Calculated properties

r²SCAN ΔSCF on r²SCAN+rVV10 geometries predicts that a surface Ti atom (bonded to 5 N, and to B of the adsorbate; level with the adsorbate-free surface's top heavy atom) beside the adsorbed product of the step B2H6 → H* + B2H5* (B2H6 dissociates at its B-H bond) on bare TiN(100) (coverage 0.86 per nm²) (remark: its lab check passed, but had no case like this; its calibration, in a metal, may not carry over; the product may have lower forms) has a core-level Ti 2p3/2 binding energy (from the Fermi level, calibrated to one measured line) of 454.89 eV. PBEsol ΔSCF on r²SCAN+rVV10 geometries predicts that a surface Ti atom (bonded to 5 O, and to C of the adsorbate; 0.7 Å below the adsorbate-free surface's top heavy atom) beside intact adsorbed pyrrole on pristine anatase TiO₂(101) (adsorbed at a surface density of 0.86 × 10¹⁴ per cm²) (remark: its calibration, in a metal, may not carry over; less sure, as electrons probably drifted into a level that the hole pulls down; less sure for a transition metal in a compound) has a core-level Ti 2p3/2 binding energy (from the vacuum level of the adsorbate-free surface, calibrated to one measured line) of 462.89 eV.